First-principles data

The (11-20) surface of Na2TiTeO6 (R-3) (8.1 Å film) was studied in N12, where its conduction band minimum below the vacuum level equals 4.6 eV. Within MS0, a 2D form of HfSeTe (C2/m) (3L) is found to have a conduction band minimum below the vacuum level of 4.9 eV.